* bixbyite diindium trioxide (space group Ia$\bar{3}$, #206), substitutional sulfur impurity at the oxygen site, q = +3, S = 1/2, approximately C1 symmetry: DD-PBE0 on HSE06 geometries (remark: this charge is never the stable one) spin population summed over all In atoms 0.01 electrons, spin population summed over all O atoms 0.54 electrons, spin population summed over all S atoms 0.45 electrons